Computed values

When a rock-salt neptunium monophosphide(100) slab is calculated with RPBE, the ΔE_CO* (RPBE) is -0.68 eV. When a CoCuGa3(11-20) slab (space group P-3m1) is calculated with RPBE, the ΔE_CO* (RPBE) is -1.56 eV. When a RhSn2(111) slab (space group Cmce) is calculated with RPBE, the ΔE_CO* (RPBE) is -0.99 eV.